dried a-SiO2 with strained, exposed Si atoms and 1.4 free OH groups per nm², surface Si atom (bonded to 3 O, and to O of the adsorbate; 1.0 Å below the adsorbate-free surface's top heavy atom) beside reacted acetic acid (split into C2H3O2 (on Si) and H (on O)), 0.69 nm⁻² coverage / r²SCAN+rVV10 (remark: one small patch, and a learned potential made the glass; the surface is metastable, as it has a lower form; other products may be lower) / shortest Si–O bond length 1.62 angstrom / longest Si–O bond 1.65 angstrom / length of the Si-O bond to the adsorbed species 1.66 angstrom